Computed values

At the rSCAN level, C₄H₄Cl₂ (P1̄, no. 2) shows a CBM effective mass of 1.42 mₑ.

At the r²SCAN level, La₃Lu₂O₉Y (P3m1, no. 156) (-3% biaxial strain in the (10-10) plane) shows a CBM effective mass of 1.82 mₑ.

At the r²SCAN level, OSe₃Te (P1, no. 1) (+4.5% uniaxial strain along [010]) (remark: doubtful: the cells may differ in a second way, such as a distortion that only some of them made, so their differences needn't come from the stated change) shows a CBM effective mass of 1.25 mₑ.

According to r2SCAN+D3(BJ)-ATM, C₁₄H₄S₁₂ (P1̄, no. 2) (-1.2% biaxial strain in the (010) plane) has a CBM effective mass of 2.44 mₑ.